Relaxed structures from a DFT study of the aqueous cleavage of the Al-N bond of [Al(OH)3-NH2]⁻ (a cluster model of AlN in an alkali) by H3PO4; 3 further explicit waters

They can include metastable forms and fragments. Learned potentials proposed many of the starting structures.

The reactants' complex (1 Al, 14 H, 1 N, 10 O and 1 P atoms, charge -1, singlet), relaxed in B3LYP-D4 in a continuum of water:
27
pbc="F F F"
O -2.836 -0.324 -0.987
Al -1.259 0.433 -0.715
O 1.59 -2.364 2.407
O 0.249 -0.416 -1.258
N -1.424 1.439 -2.483
O 3.44 1.521 1.959
P 2.129 1.139 1.354
O 1.411 2.463 0.812
O 2.425 0.259 0.049
O 1.144 0.381 2.233
O 0.193 -2.824 -0.035
O -1.069 2.003 0.144
O -1.03 -0.503 1.051
H -3.164 -0.895 -0.281
H -0.226 -0.15 1.548
H 0.477 -0.36 -2.197
H -1.522 0.826 -3.298
H -2.247 2.05 -2.482
H -0.619 2.044 -2.67
H 0.447 2.311 0.525
H 1.591 -0.019 -0.452
H -0.294 -3.503 -0.525
H 1.138 -2.648 1.588
H 0.269 -2.042 -0.641
H -1.45 2.021 1.033
H -0.844 -1.457 0.926
H 1.482 -1.385 2.398
